Calculated properties

At the r2SCAN+rVV10 level, monoclinic Na<sub>2</sub>LiS<sub>3</sub>H<sub>3</sub> in #8 shows a net magnetic moment μ of 0.00 Bohr magnetons per atom. At the r2SCAN+rVV10 level, tetragonal PdRb<sub>4</sub>S in #141 shows an electron effective mass for density of states calculations of 1.44 m_e, a m*<sub>e</sub> along the lightest axis of 0.51 m_e, an effective electron mass m<sub>n</sub>* in the direction of largest mass of 0.85 m_e, an energy separation to the next conduction band at the CBM of 0.80 eV, a m*<sub>DOS</sub>,h of 1.78 m_e and a hole effective mass in the lightest direction of 0.99 m_e. According to r2SCAN+rVV10, KMgSb in P4/nmm has a formation enthalpy of -0.74 eV atom⁻¹. At the DD-r2SCANH with spin-orbit coupling level, hexagonal AcLaF<sub>6</sub> in #187 shows a calculated band gap of 11.81 eV. According to r2SCAN, Sc2ReC2N in P63/mmc has a net magnetic moment μ of 0.00 Bohr magnetons per atom. According to r2SCAN with independent particles and HSE06's gap, at long wavelengths, tetragonal SnF<sub>2</sub> in #129 has a Δn(ω→0) in the IPA of 0.087 and a long-wavelength refractive index (IPA) of 1.75. At the DD-r2SCANH with spin-orbit coupling level, TcSeS in F-43m shows a calculated band gap of 0.42 eV. According to r2SCAN+rVV10, trigonal Zn<sub>2</sub>CaN<sub>2</sub> in #164 has a net magnetic moment μ of 0.00 Bohr magnetons per atom.